Simulation summary

crystal, symmetry, method, mass density [g cm⁻³], energy relative to competing phases [meV atom⁻¹], energy of cohesion [eV/atom]
LiMgSbO4, C2/m, r²SCAN, 4.96, 39, 4.60